Computed values

titanium aluminum nitride (TiAlN<sub>2</sub>) (I4<sub>1</sub>/amd), oxygen trapped by the titanium vacancy, O next to 1 N and 1 Al, one Al atom moved from its own site to a site of Ti, host N displaced off the lattice sites
functional: r2SCAN
O vibrational energy ħω (lowest of three modes, frozen host lattice): 42 meV
O vibrational energy ħω (middle of three modes, frozen host lattice): 61 meV
vibrational quantum hν of O in a rigid host (stiffest of three modes): 99 meV

T-phase (P4mm) BaTiO<sub>3</sub> (001) layer between two grounded Rh (001) contacts, 17 cation planes thick, ending in TiO2, fcc Rh strained to fit the film, abrupt single-domain model, at the interface that the polarization points away from
functional: r²SCAN+rVV10
remark: not checked against measurements
interfacial O–Rh contact density (O in the film, Rh in the electrode): 12.7 per nm²
shortest contact distance between film O and electrode Rh atoms: 2.04 Å
average O–Rh contact length (O in the film, Rh in the electrode): 2.04 Å
interfacial Ti–Rh contact density (Ti in the film, Rh in the electrode): 25.4 per nm²
shortest contact distance between film Ti and electrode Rh atoms: 2.88 Å
average Ti–Rh contact length (Ti in the film, Rh in the electrode): 2.88 Å

H atom loss from gaseous GaH<sub>3</sub>(PH<sub>3</sub>) to form GaH<sub>2</sub>(PH<sub>3</sub>)
functional: r²SCAN-D4//ωB97X-D3(BJ)
remark: not checked against measurements
bond dissociation energy at 0 K: 3.29 eV

clean (111) surface of iridium, O atom (bonded to C, and to Ir of the surface) of intact adsorbed acetone, coverage = 0.98/nm2
functional: RPBE ΔSCF on r²SCAN+rVV10 geometries
O 1s BE (vs. E<sub>F</sub>, one-point calibration to experiment): 531.85 eV

amorphous multicomponent oxide with In, Ga and Zn cations in a mole ratio of 1:3:2, In atom (bonded to 6 O at 2.16 to 2.30 Å), quenched, defect-free, sample ID 1
functional: HSE06 on r²SCAN geometries
remark: such values missed their lab check, which had only other elements; a learned potential made the glass
QCC C_Q for In-115: 130 MHz

MoO on the Si-precovered (16.9 atoms nm⁻²), Si-terminated tetragonal MoSi<sub>2</sub>(112) surface, periodic surface cell of 1.24 square nanometres
functional: RPBE//rev-vdW-DF2
remark: the same calculation in rev-vdW-DF2 missed its lab check on clean surfaces; the surface itself rearranges; the layer rearranges into a lower form than its reference; the layer has a lower arrangement that the search missed
formation energy w.r.t. Mo(s) + H<sub>2</sub>O(g) + H<sub>2</sub>(g): -0.12 eV
adsorption energy difference from the bare surface (positive if weaker): 0.43 eV

F on O's site in amorphous InGaZnO4 of low density (5.53 g/cm³), at an O site originally bonded to Ga at 1.86 Å, Zn at 1.96 Å, In at 2.11 Å, Fermi level at the conduction band minimum, against ½F2 and ½O2
functional: HSE06
remark: a learned potential made the glass; not checked against measurements; one site in one model; includes a lasting rearrangement of the glass
E^f (q = -1): -0.31 eV

rutile-type TiO<sub>2</sub> with 4 In and 4 Sb substituted on the Ti sublattice per 8-formula-unit cell, lowest arrangement found, stress-free, space group P-421m, the ideal rutile cell's axes a ≤ b, single domain at 0 K and fixed strain
functional: r²SCAN+rVV10 with PBEsol's Born charges and ε∞
remark: this method missed its lab check; undoped rutile TiO2 comes out much too soft
average static dielectric constant: 12.5
ε<sub>a</sub>(0): 13.7
b-axis static dielectric constant: 13.7
static dielectric constant along c: 10.0

Si, In<sub>Si</sub>–C<sub>i</sub>, q = 0, S = 1/2, approximate Cs symmetry
functional: HSE06
remark: sensitive to the k-mesh
net spin magnetization summed over all C sites: 0.56 electrons
net spin magnetization summed over all In sites: 0.00 electrons
net spin magnetization summed over all Si sites: 0.44 electrons

gas-phase reaction BMe2(O2CH) → BHMe2 + CO2
functional: transition-state theory on r²SCAN-D4//PBE0-D3(BJ)
remark: not checked against measurements
log10 of the high-pressure-limit rate constant in s⁻¹ at 200 °C: -0.2
log10 of the high-pressure-limit rate constant in s⁻¹ at 300 °C: 2.2
log10 of the high-pressure-limit rate constant in s⁻¹ at 400 °C: 4.0

gas-phase reaction Al(dmap)I2 → Al(CH3N(CH2)CH2CH(CH3)O)I + HI, dmap: 1-dimethylamino-2-propoxide
functional: r²SCAN+rVV10//PBE0-D3(BJ)
remark: not checked against measurements
reaction enthalpy Δ<sub>r</sub>H at T = 298 K: 277.5 kJ mol⁻¹

gas-phase dissociative ionization e⁻ + Si(nPr)F3 → SiF3 + nPr⁺ (rearranged) + 2 e⁻
functional: CCSD(T)//ωB97X-D3(BJ)
remark: not checked against measurements
minimum energy thermochemically required for the reaction at 0 K: 11.51 eV